DFT results

Calculations on the (010) face of BaZnIn (C2/m, no. 12) (10.0 Å film) with PET-OMat-S (machine-learned potential) yield a surface energy of 0.49 J/m2.
Calculations on a neutral Sb-on-Fe antisite defect in double perovskite Ca2FeSbO6 (40-atom cell, from the pure elements) with r2SCAN+rVV10 (remark: not the ground state; doubtful: it includes the strain energy of another functional's geometry) yield a formation energy of 1.82 eV.